RPBE run on titanium mononitride (Fm-3m, no. 225), ordered alloy with hafnium at a site fraction x = 1/8 on the titanium sublattice, neutral Ti7HfN8 cell of symmetry Fm-3m finished: average lattice constant a (per host unit cell) = 4.319 Å
r²SCAN run on Ge (Fd-3m), ordered alloy with S on 1 of 16 Ge sites, neutral Ge15S cell of symmetry F-43m finished: average lattice constant a (per host unit cell) = 5.710 Å
PBEsol run on ruthenium metal (P63/mmc, no. 194), ordered alloy with germanium at a site fraction x = 1/16 on the ruthenium sublattice, neutral Ru15Ge supercell, space group P-6m2 finished: average lattice constant a (per host unit cell) = 2.696 Å, c_avg (host-cell basis) = 4.254 Å
r²SCAN run on copper (Fm-3m, no. 225), ordered alloy with calcium at a site fraction x = 1/16 on the copper sublattice, neutral Im-3m Cu15Ca cell finished: average lattice constant a (per host unit cell) = 3.671 Å